Within PBEsol + transition-state theory with r2SCAN vibrations, AlHf [#63] (stoichiometric crystal) (remark: the same calculation in r2SCAN missed its lab check on diffusion in compounds; a lower path may exist) is found to have a -d ln D/d(1/k_BT) at 300 °C, D being the net-transport (not tracer) diffusivity of Hf along a of 4.42 eV, a base-10 logarithm of the net-transport diffusion coefficient of hafnium along [100], as distinct from its tracer value, in cm²/s at 100 °C of -59.7, a base-10 logarithm of the net-transport diffusion coefficient of hafnium along [100], as distinct from its tracer value, in cm²/s at 300 °C of -38.8 and a base-10 logarithm of the net-transport diffusion coefficient of hafnium along [100], as distinct from its tracer value, in cm²/s at 400 °C of -33.0.
Within PBEsol on HSE06 geometries, a substitutional vanadium impurity in elemental silicon (charge 0, spin 1/2, about D2d symmetry, nucleus: Si with 4 Si at 2.36 Å, 5.94 Å from the atom with the most spin, mean of 4 alike) (remark: the ground state is unsure; not a gapped ground state in this method; sensitive to the k-mesh) is found to have a spin-up minus spin-down electron count in the atom's Voronoi cell of -0.005 electrons.
Mo(N(CH3)2)4 adsorbed on Mo(110) precovered with 11.4 O per nm² (1.75 nm² cell) was studied in rev-vdW-DF2 (remark: includes a transfer of charge that depends on the cell, and is probably overstated; an adsorbed state may be short-lived; it may split as it lands; the layer has a lower arrangement that the search missed), where its net Bader charge of the adsorbate equals 0.97 e, its work function change upon adsorption, ΔΦ equals -2.46 eV and its highest harmonic vibrational frequency of the adsorbate equals 3049 cm⁻¹.
the helium–cobalt neutral-atom pair in isolation (lowest electronic state found, relative to the separate atoms) was studied in scalar-relativistic CCSD(T) (remark: not checked against measurements), where its interaction energy at a separation of 1.2 Å equals 3.590 eV, its interaction energy at a separation of 1.3 Å equals 2.502 eV, its interaction energy at a separation of 1.4 Å equals 1.895 eV, its interaction energy at a separation of 1.5 Å equals 1.492 eV, its interaction energy at a separation of 1.6 Å equals 1.227 eV and its interaction energy at a separation of 2 Å equals 0.682 eV.
a Si dangling-bond trap with three C back-bonds near the nitridated SiO2/4H-SiC interface on the polar faces (0.7 Å into the 4H-SiC from interface 1, the Si face, (0001), of 4H-SiC against nitrided SiO2, total charge 0, reaction: Si• + HF → Si-F + H) was studied in HSE06 + transition-state theory with a kT/h prefactor (remark: one path at one site in one model; the reactants have a lower arrangement; not checked against measurements), where its decadic logarithm of the forward rate constant in 1/s, corrected for zero-point energy, at 125 °C equals 2.4 and its decadic logarithm of the forward rate constant in 1/s, corrected for zero-point energy, at 400 °C equals 6.9.
Within r2SCAN with semicore states, a Zn atom (bonded to 4 O at 1.89 to 2.06 Å) in reduced-density amorphous InGaZnO4 (ρ = 4.75 g cm⁻³) (defect-free, quenched sample 3) (remark: such values missed their lab check; a learned potential made the glass) is found to have a nuclear quadrupole coupling constant C_Q of ⁶⁷Zn of 27.0 MHz.
isolated antimony adatom on an unsupported phosphorene monolayer was studied in r2SCAN+rVV10 (remark: such values missed their lab check), where its (0/1+) charge transition level above the VBM equals 0.36 eV, its (0/1+) charge transition level below the CBM equals 0.67 eV, its ε(+1/0) vs. vacuum equals -4.83 eV, its (1−/0) charge transition level above the VBM equals 1.14 eV, its (1−/0) charge transition level below the CBM equals -0.11 eV and its ε(0/-1) vs. vacuum equals -4.06 eV.
the gas-phase reaction cyclo[C(CH3)CH2CH2CH2CH] → cyclo[C(CH3)CH2CH2CHCH] + H was studied in r2SCAN-D4//PBE0-D3(BJ) (remark: not checked against measurements), where its 298 K enthalpy of reaction equals 321.5 kJ mol⁻¹.
Within PBEsol ΔSCF on r2SCAN+rVV10 geometries, a Ru atom (bonded to 4 O) of intact adsorbed RuO4 on Ru(0001), with a full layer of H in fcc hollows (coverage 0.99 per nm²) (remark: its lab check passed, but had no case like this; at best metastable, as a reacted form is lower; less sure for a transition metal in a compound) is found to have a Ru 3d5/2 BE (vs. E_F, one-point calibration to experiment) of 283.11 eV and a Ru 3d5/2 BE shift from the substrate signal of 3.12 eV.
4H-SiC (P63mc) with Al on 0.781% of the Si sites (3.8×10²⁰ cm⁻³) (periodic array of neutral dopants, site beside 4 C (hexagonal), at the undoped r2SCAN lattice, site symmetry 3m, no spin-orbit coupling) was studied in LAK on r2SCAN geometries (remark: not checked against measurements; another form is close in energy, and other methods may prefer it), where its band-unfolding weight on the Fermi surface equals 69 %, its Al-projected weight of the band at E_F equals 2.0 % and its projected weight of the undoped band on the atom to be replaced, at the Fermi surface equals 0.2 %.
Within DD-r2SCAN + one-dimensional multiphonon theory with HSE06 coupling, an Al–H defect pair (Al(Hf)–H(i)) in monoclinic hafnium(IV) oxide (net spin 1 μB at charge +1 and 0 μB at charge 0) (remark: the same atoms are lower as another defect; the host also self-traps holes; from an extrapolated curve; such values missed their lab check badly, and real capture can be far faster) is found to have a hole capture cross-section σ_p at 300 K via direct multiphonon emission, defect charge q = 0 before capture of 5.4e-15 cm².
Mg replacing Ga (Mg(Ga)) in gallium(III) antimonide was studied in DD-RSH-CAM (remark: this method missed its lab check), where its maximum stable charge state equals 0.00 e and its lowest thermodynamically stable charge state equals -1 e.
Mo(N(CH3)2) adsorbed on Mo/Si-terminated tetragonal MoSi2(110) was studied in rev-vdW-DF2, where its net Bader charge of the adsorbate equals 0.21 e, its ΔΦ_ads at an area of 1.25 nm² per adsorbate equals -0.46 eV and its highest harmonic vibrational frequency of the adsorbate equals 3024 cm⁻¹.
Within harmonic transition-state theory on RPBE//rev-vdW-DF2, SiF3I* → SiF2I* + F* on the Si-terminated NiSi2(111) surface (remark: the path may rise further; only an estimate, as no saddle converged) is found to have a log10 of the backward rate constant in site⁻¹ s⁻¹ at 300 °C and unit coverages of 0.5 and a common logarithm of the reaction probability per molecule striking the surface from the gas at 300 °C of -12.7.
the electron-impact fragmentation of ClCO gas into the cation CCl⁺ and the atomic anion O⁻ was studied in CCSD(T)//ωB97X-D3(BJ) (remark: not checked against measurements), where its 0 K thermochemical limit for the reaction equals 14.54 eV.
Mg in place of Al at the 180° domain wall on (21-30) in wurtzite AlN (an IDB* with a kink every 2½ cells, whose step moves those kinks, at -2% biaxial strain across the polar axis, charge -1, one defect per 81 Å² of wall) was studied in r2SCAN on r2SCAN+rVV10 geometries (remark: not checked against measurements; a deeper place may be missing; uncorrected for its images' field, which can attract the wall), where its binding energy between defect and domain wall, E_b > 0 for attraction equals 0.050 eV.
the gas-phase reaction cyclo[C(CH2CH3)CH2CH2CH2CH2CH] → cyclo[C(CH2)CH2CH2CH2CH2CH] + CH3 was studied in a collision-limit estimate on CCSD(T)//PBE0-D3(BJ) with Lindemann falloff (remark: not checked against measurements), where its upper-limit log10 k (k in s⁻¹) at 300 °C with 100 Pa of N2 as bath gas equals -9.6.
Within ωB97M-V/SMD//B3LYP-D4, the first transition state in the aqueous cleavage of the Hf-O bond of HfF3-OSi(OH)3 (a cluster model of a silicate of Hf) by HCl (3 further explicit waters, etchant at 1 mol/L, its parts already together, a path on which the metal first binds the new group; at this point: Hf-Cl forms) is found to have a WBI of the Hf–O bond to the leaving group of 0.36, a q_IAO(central Hf) of 1.91 e, an IAO atomic charge on the departing O atom of -0.85 e and a Wiberg bond order (WBO) of the forming hafnium–chlorine bond of 0.15.
Within HSE06 on r2SCAN geometries, Si (Fd-3m) with Bi on 1.56% of the Si sites (7.7×10²⁰ cm⁻³) (periodic array of neutral dopants, at the undoped r2SCAN lattice, no spin-orbit coupling) (remark: not checked against measurements) is found to have a Fermi energy measured from the bottom of the conduction band for rigid filling of the undoped host bands with as many electrons of 0.243 eV and a Fermi-level DOS of the undoped crystal in the rigid-band approximation (RBA) at the same electron density n of 5.8e+21 per eV per cm³.
Within HSE06 on r2SCAN+rVV10 geometries, tetragonal (P42/nmc) HfO2 with Mg on 3.12% of the cation sites and compensating vacancies on 1.56% of the O sites (stress-free, one quasi-random Hf31MgO63 cell) (remark: the same calculation in r2SCAN+rVV10 missed its lab check) is found to have a total energy relative to the ferroelectric orthorhombic phase (Pca21) of 56.9 meV per formula unit.
An In atom (bonded to 5 O at 2.09 to 2.32 Å) in amorphous In-Ga oxide (In:Ga = 3:1) (defect-free, quenched sample 4) was studied in LAK on r2SCAN geometries (remark: such values missed their lab check, which had only other elements; a learned potential made the glass), where its quadrupole coupling constant C_Q of ¹¹⁵In equals -131 MHz.
the gas-phase dissociation CuCp(N2) → Cu(N2) + Cp was studied in r2SCAN-D4//ωB97X-D3(BJ) (remark: not checked against measurements; a ligand is only loosely held, with no true bond), where its ΔE_diss(0 K) equals 3.80 eV.
Within HISS, interstitial Au (Au(i)) in α-aluminum(III) oxide [#167] (net spin 0 μB at charge +1 and 1 μB at charge 0, in a metastable form at charge +1) (remark: one charge is never the lowest (negative U); this method missed its lab check) is found to have a (0/1+) charge transition level above the VBM of 6.46 eV and a (0/1+) charge transition level below the CBM of 2.98 eV.
Within r²SCAN, C segregant at the N-terminated Rh(111)/TiN(111) coincidence interface (most stable interstitial site, one solute atom per 1.00 nm², matched at 16:13 surface cells, rotated by 13.9°, TiN strained by -0.4% and -0.4%) (remark: not checked against measurements; an idealized interface, with no sites tried inside the TiN) is found to have a solute trapping energy relative to an interstitial site in bulk Rh, negative if trapped of -0.14 eV.
Within r2SCAN+rVV10, an isolated Sb adatom on the bare TiN(100) surface (remark: the program warned about an electronic state) is found to have an adatom–Ti bond length (shortest) at the lowest-barrier diffusion transition state of 2.84 angstrom, a height h at the TS of the most favorable hop, above the top atom of the clean surface of 2.41 angstrom, a Bader charge at the transition state of the lowest-barrier hop of -0.54 e and an abs(m_s) of the adatom from Hirshfeld partitioning, saddle point of the lowest-barrier hop of 0.81 μ_B.
CH2CHC* → CHCHC* + H* on the Si/Ti-terminated C54-TiSi2(131) surface (lattice parameters a < b < c) was studied in optB88-vdW//rev-vdW-DF2 (remark: the same calculation in rev-vdW-DF2 missed its lab check; the barrier may be too low, as DFT didn't follow the whole path), where its forward activation barrier from the adsorbed reactant equals 1.08 eV.
Within PBEsol (partly with r2SCAN force constants) + T-matrix and Boltzmann transport, a substitutional Cd impurity (Cd(C)) in carbon [#227] (charge +1, 3 unpaired electrons, no free-carrier scattering, 1e20 defects/cm³) (remark: the same calculation in r2SCAN missed its lab check on dopants that give free carriers; leaves out scattering by the defect's spin or reorientation; from a small supercell, whose images affect the defect strongly) is found to have a phonon heat conductivity at a temperature of 200 K of 647 W m⁻¹ K⁻¹, a phonon heat conductivity at a temperature of 400 K of 453 W m⁻¹ K⁻¹ and a phonon heat conductivity at a temperature of 600 K of 399 W m⁻¹ K⁻¹.
Tetrakis(dimethylamido)hafnium adsorbed on a full inhibitor layer of butylphosphonic acid (bound by BuPO3H2 → PC4H10O3* + ½ H2; 5.4 per nm²) on bare W(110) surface (1.48 nm² cell) was studied in optB88-vdW//r2SCAN+rVV10 (remark: not checked against measurements), where its energy of molecular adsorption, with negative values meaning bound equals -0.97 eV.
Within PBE0-D3(BJ)//ωB97X-D3(BJ), the gas-phase dissociative electron attachment e⁻ + BMe2(NEt2) → BMe(NEt2) + CH3⁻ (remark: not checked against measurements) is found to have a 0 K thermochemical limit for the reaction of 4.30 eV.
Within PW6B95-D3(BJ)//ωB97X-D3(BJ), the product complex of the gas-phase protolysis Ru(EtCp)2 + CH3OH → Ru(CH3O)(EtCp) + EtCpH (singlet; EtCpH: 1-ethylcyclopentadiene) (remark: not checked against measurements) is found to have a ΔH_298 with respect to the isolated reactants of 128.4 kJ mol⁻¹.
an excess In atom in non-crystalline Ti42C17N41 (relaxed from the largest voids, mean over sites) was studied in RPBE on r2SCAN geometries (remark: the same calculation in r2SCAN missed its lab check; a learned potential made the glass; other atoms move most in some hops; single hops understate the barrier to diffusion), where its minimum single-hop barrier equals 0.94 eV and its dissolution energy at the saddle point of the lowest-barrier hop, relative to bulk In equals 2.61 eV.
the aqueous cleavage of the B-N bond of B(OH)2-NHB(NH2)2 (a cluster model of boron nitride) by HF2⁻ (3 further explicit waters, etchant at 1 mol/L, associative path) was studied in ωB97M-V/SMD//B3LYP-D4 (remark: this method missed its lab check), where its E_elec(RC) rel. to isolated reactants equals -49.3 kJ mol⁻¹, its electronic energy of the B–F bond-forming first transition state with respect to the separated reactants equals -16.5 kJ mol⁻¹, its electronic energy of the first intermediate (adduct) relative to the separated reactants equals -46.3 kJ mol⁻¹, its electronic energy change from the isolated reactants to transition state 2 (2 transfers of hydrogen) equals -9.5 kJ mol⁻¹, its electronic energy of the second reaction intermediate (adduct) measured from the reactants at infinite separation equals -73.2 kJ mol⁻¹ and its electronic energy of the third saddle point (B-N breaking) relative to the separated-reactant limit equals -42.9 kJ mol⁻¹.